First-principles data

Compound	Space group	Functional	Result
Sc<sub>3</sub>Ni<sub>2</sub>Rh	#123	r2SCAN	elastic constant (C11) 205 GPa; elastic constant (C12) 85.2 GPa; elastic constant (C13) 92.3 GPa; elastic constant (C33) 191 GPa; elastic constant (C44) 54.0 GPa; elastic constant (C66) 51.8 GPa
CuInSnSe<sub>4</sub>	#82	r2SCAN+rVV10	elastic constant (C11) 50.9 GPa; elastic constant (C12) 25.7 GPa; elastic constant (C13) 30.9 GPa; elastic constant (C33) 54.6 GPa; elastic constant (C44) 27.9 GPa; elastic constant (C66) 25.8 GPa
Co<sub>8</sub>Pt	#139	r2SCAN	elastic constant (C11) 362 GPa; elastic constant (C12) 67.9 GPa; elastic constant (C13) 167 GPa; elastic constant (C33) 288 GPa; elastic constant (C44) 149 GPa; elastic constant (C66) 60.6 GPa
AlWO<sub>4</sub>	#65	r2SCAN+U	elastic constant (C44) 172 GPa; elastic constant (C55) 129 GPa; elastic constant (C66) 80.0 GPa
Ag<sub>2</sub>ZnSnTe<sub>3</sub>S	#8	r2SCAN+rVV10	elastic constant (C11) 74.2 GPa; elastic constant (C12) 28.5 GPa; elastic constant (C13) 42.2 GPa; elastic constant (C22) 76.8 GPa; elastic constant (C23) 45.5 GPa; elastic constant (C33) 66.9 GPa
Zn<sub>2</sub>Ti<sub>3</sub>O<sub>8</sub>	#12	r2SCAN	elastic constant (C46) -36.5 GPa
LaZn<sub>2</sub>Al<sub>4</sub>	#65	r2SCAN	elastic constant (C44) 60.1 GPa; elastic constant (C55) 48.6 GPa; elastic constant (C66) 56.2 GPa
Zr<sub>2</sub>TiAu	#40	r2SCAN	elastic constant (C11) 228 GPa; elastic constant (C12) 76.2 GPa; elastic constant (C13) 79.4 GPa; elastic constant (C22) 192 GPa; elastic constant (C23) 101 GPa; elastic constant (C33) 201 GPa
AuLa₄Te₂Se	P2/m	r2SCAN+rVV10	elastic constant (C44) 37.1 GPa; elastic constant (C55) 40.6 GPa; elastic constant (C66) 27.0 GPa; elastic constant (C15) -16.7 GPa; elastic constant (C25) 20.3 GPa; elastic constant (C35) 0.6 GPa
Ba<sub>3</sub>Hf<sub>2</sub>MoO<sub>9</sub>	#12	r2SCAN+U	elastic constant (C46) 23.7 GPa
Sr<sub>3</sub>Au<sub>11</sub>	#71	r2SCAN	elastic constant (C11) 128 GPa; elastic constant (C12) 81.8 GPa; elastic constant (C13) 67.3 GPa; elastic constant (C22) 106 GPa; elastic constant (C23) 74.0 GPa; elastic constant (C33) 102 GPa
Ag<sub>3</sub>Zn<sub>4</sub>Al<sub>4</sub>	#2	r2SCAN	elastic constant (C45) -3.7 GPa; elastic constant (C46) 0.3 GPa; elastic constant (C56) 7.6 GPa
ordered Pt<sub>3</sub>In<sub>0.5</sub>Al<sub>0.5</sub>	#123	r2SCAN	elastic constant (C11) 301 GPa; elastic constant (C12) 203 GPa; elastic constant (C13) 191 GPa; elastic constant (C33) 307 GPa; elastic constant (C44) 93.6 GPa; elastic constant (C66) 97.0 GPa
YSc2Se3	Immm	r2SCAN	elastic constant (C44) 24.4 GPa; elastic constant (C55) 86.3 GPa; elastic constant (C66) 24.6 GPa
C<sub>2</sub>H<sub>6</sub>N<sub>2</sub>S	#2	r2SCAN+rVV10	elastic constant (C45) -2.4 GPa; elastic constant (C46) -1.3 GPa; elastic constant (C56) 3.8 GPa
Fe<sub>3</sub>TiSn<sub>2</sub>(PO<sub>4</sub>)<sub>6</sub>	#146	r2SCAN+U	elastic constant (C15) -3.3 GPa
NdRuAsO	#129	r2SCAN	elastic constant (C11) 209 GPa; elastic constant (C12) 94.3 GPa; elastic constant (C13) 75.1 GPa; elastic constant (C33) 123 GPa; elastic constant (C44) 41.3 GPa; elastic constant (C66) 92.6 GPa
YCu<sub>4</sub>Co<sub>3</sub>O<sub>12</sub>	#204	r2SCAN+U	elastic constant (C11) 352 GPa; elastic constant (C12) 139 GPa; elastic constant (C44) 80.6 GPa
B2 NiGa	#221	r2SCAN	elastic constant (C11) 202 GPa; elastic constant (C12) 166 GPa; elastic constant (C44) 97.0 GPa
Sr5Zn5Ga2	C2/m	r2SCAN	elastic constant (C46) -3.8 GPa
CuSnF<sub>6</sub>	#15	r2SCAN	elastic constant (C11) 65.0 GPa; elastic constant (C12) 15.7 GPa; elastic constant (C13) 37.6 GPa; elastic constant (C22) 62.4 GPa; elastic constant (C23) 30.4 GPa; elastic constant (C33) 106 GPa
C20H12N2O2	P-1	r2SCAN+rVV10	elastic constant (C11) 17.3 GPa; elastic constant (C12) 11.5 GPa; elastic constant (C13) 9.5 GPa; elastic constant (C22) 54.6 GPa; elastic constant (C23) 2.0 GPa; elastic constant (C33) 30.8 GPa
Sr2CuOsO6	I4/m	r2SCAN	elastic constant (C11) 256 GPa; elastic constant (C12) 88.5 GPa; elastic constant (C13) 106 GPa; elastic constant (C33) 157 GPa; elastic constant (C44) 43.2 GPa; elastic constant (C66) 62.4 GPa
HfPdPtCu	#119	r2SCAN	elastic constant (C11) 250 GPa; elastic constant (C12) 173 GPa; elastic constant (C13) 162 GPa; elastic constant (C33) 293 GPa; elastic constant (C44) 94.4 GPa; elastic constant (C66) 121 GPa
CrTiTe<sub>4</sub>	#10	r2SCAN+rVV10	elastic constant (C11) 63.8 GPa; elastic constant (C12) 18.9 GPa; elastic constant (C13) 22.2 GPa; elastic constant (C22) 74.6 GPa; elastic constant (C23) 19.5 GPa; elastic constant (C33) 33.1 GPa
ScHf<sub>2</sub>Pd<sub>3</sub>	#123	r2SCAN	elastic constant (C11) 146 GPa; elastic constant (C12) 111 GPa; elastic constant (C13) 107 GPa; elastic constant (C33) 164 GPa; elastic constant (C44) 41.1 GPa; elastic constant (C66) 44.4 GPa
Ti<sub>4</sub>Ta<sub>4</sub>W<sub>3</sub>	#12	r2SCAN	elastic constant (C46) -0.4 GPa
Cs2CuBr7	I4/mmm	r2SCAN+rVV10	elastic constant (C11) 28.6 GPa; elastic constant (C12) 22.0 GPa; elastic constant (C13) 3.1 GPa; elastic constant (C33) 38.0 GPa; elastic constant (C44) 5.0 GPa; elastic constant (C66) 15.7 GPa
CaNbO<sub>3</sub>	#74	r2SCAN	elastic constant (C11) 283 GPa; elastic constant (C12) 76.3 GPa; elastic constant (C13) 179 GPa; elastic constant (C22) 347 GPa; elastic constant (C23) 98.5 GPa; elastic constant (C33) 324 GPa
Fe3O2(BO3)	Pbam	r2SCAN+U	elastic constant (C11) 294 GPa; elastic constant (C12) 126 GPa; elastic constant (C13) 119 GPa; elastic constant (C22) 343 GPa; elastic constant (C23) 113 GPa; elastic constant (C33) 229 GPa
Ti<sub>6</sub>AlC<sub>4</sub>	#63	r2SCAN	elastic constant (C44) 102 GPa; elastic constant (C55) 162 GPa; elastic constant (C66) 172 GPa
SrYGa3	Cmcm	r2SCAN	elastic constant (C44) 45.7 GPa; elastic constant (C55) 43.6 GPa; elastic constant (C66) 31.7 GPa